Simulation summary

| formula | space group | theory | result | observed |
|---|---|---|---|---|
| Bi2AlO5 | P-1 | r²SCAN+rVV10 | mass density 8.34 g/cm^3; decomposition energy (negative if stable) 56 meV atom⁻¹; cohesive energy per atom 4.76 eV per atom | - |
| RbCoO2 | Pna21 | r²SCAN | mass density 4.48 g/cm^3; cohesive energy per atom 4.21 eV per atom | RbCoO2 (orthorhombic, Pbca): density = 4.46 g/cm³ (powder, directly measured, not X-ray density) |
| LaSmSiO5 | C2/c | r²SCAN | mass density 5.60 g/cm^3; decomposition energy (negative if stable) 11 meV atom⁻¹ | LaSmSiO5 (P21/c): density = 6.1 g/cm³ (solid solution) |
| Zr2Re3Os | P63/mmc | r²SCAN | mass density 15.01 g/cm^3; cohesive energy per atom 7.46 eV per atom; DOS at the Fermi level 0.74 per eV per atom | - |
| CoNi3Al4 | Im-3m | r²SCAN | mass density 6.07 g/cm^3; decomposition energy (negative if stable) -2 meV atom⁻¹; cohesive energy per atom 4.78 eV per atom; DOS at the Fermi level 0.37 per eV per atom | - |
| LiNiAl2O4 | C2/m | r²SCAN+U | mass density 4.27 g/cm^3; decomposition energy (negative if stable) 122 meV atom⁻¹ | - |
| Na3Li2Fe3Zr4O15 | P-62m | r²SCAN | mass density 4.41 g/cm^3; decomposition energy (negative if stable) 58 meV atom⁻¹; cohesive energy per atom 5.82 eV per atom | - |
| Cu3ZnO4 | P42/mmc | r²SCAN | mass density 6.02 g/cm^3; decomposition energy (negative if stable) 38 meV atom⁻¹; cohesive energy per atom 4.01 eV per atom | - |
| CoSc2VN4 | Pmn21 | r²SCAN | mass density 5.29 g/cm^3; cohesive energy per atom 5.86 eV per atom; DOS at the Fermi level 0.161 per eV per atom | - |
| Ag5AlS4 | P21 | r²SCAN+rVV10 | mass density 5.86 g/cm^3; decomposition energy (negative if stable) 25 meV atom⁻¹; cohesive energy per atom 3.59 eV per atom | - |
| calcite-type vanadium(III) borate | R-3c | r²SCAN+U | mass density 4.05 g/cm^3; decomposition energy (negative if stable) -41 meV atom⁻¹ | - |
| CuMgNi2O4 | I4/mcm | r²SCAN+U | mass density 6.04 g/cm^3 | - |
| CoRhBi | Cmcm | r²SCAN+rVV10 | mass density 11.74 g/cm^3; decomposition energy (negative if stable) 273 meV atom⁻¹; cohesive energy per atom 4.31 eV per atom; DOS at the Fermi level 0.58 per eV per atom | - |
| CuIn3Si2 | Cmcm | r²SCAN | mass density 5.91 g/cm^3; decomposition energy (negative if stable) 60 meV atom⁻¹; cohesive energy per atom 3.38 eV per atom; DOS at the Fermi level 0.26 per eV per atom | - |
| Sc2Si5Sb3 | Cmcm | r²SCAN+rVV10 | mass density 4.17 g/cm^3; decomposition energy (negative if stable) 98 meV atom⁻¹; cohesive energy per atom 4.44 eV per atom; DOS at the Fermi level 0.12 per eV per atom | - |
| Co2ClF3 | P-1 | r²SCAN+U+rVV10 | mass density 4.14 g/cm^3; decomposition energy (negative if stable) 34 meV atom⁻¹ | - |
| IrTaNbO7 | Cm | r²SCAN+rVV10 | mass density 7.11 g/cm^3; decomposition energy (negative if stable) 157 meV atom⁻¹; cohesive energy per atom 6.53 eV per atom; DOS at the Fermi level 0.13 per eV per atom | - |
| boron subphosphide (B6P) | Pmna | r²SCAN | mass density 2.53 g/cm^3; decomposition energy (negative if stable) 210 meV atom⁻¹; cohesive energy per atom 5.91 eV per atom | B6P (boron carbide type, R-3m): density = 2.597 g/cm³ (300 K, X-ray) |
| GaHf2O4 | P1 | r²SCAN | mass density 9.05 g/cm^3; decomposition energy (negative if stable) 87 meV atom⁻¹; cohesive energy per atom 7.02 eV per atom; DOS at the Fermi level 0.03 per eV per atom | - |
| MgZnSb2 | P42/mmc | r²SCAN+rVV10 | mass density 4.31 g/cm^3; decomposition energy (negative if stable) 201 meV atom⁻¹; cohesive energy per atom 2.31 eV per atom; DOS at the Fermi level 0.10 per eV per atom | - |
| Ga3Se4 | Pnnm | r²SCAN+rVV10 | mass density 4.65 g/cm^3; decomposition energy (negative if stable) 22 meV atom⁻¹; cohesive energy per atom 3.51 eV per atom | - |
| Sb4As2Te3 | P-3m1 | r²SCAN+rVV10 | mass density 6.41 g/cm^3; decomposition energy (negative if stable) 29 meV atom⁻¹; cohesive energy per atom 2.80 eV per atom; DOS at the Fermi level 0.05 per eV per atom | - |
| Rb3CdO2(NO3) | C2/c | r²SCAN | mass density 3.95 g/cm^3; decomposition energy (negative if stable) 48 meV atom⁻¹; cohesive energy per atom 3.33 eV per atom | - |
| SrBiMn2ScO3 | I4mm | r²SCAN | mass density 6.14 g/cm^3; decomposition energy (negative if stable) 109 meV atom⁻¹; cohesive energy per atom 5.00 eV per atom | - |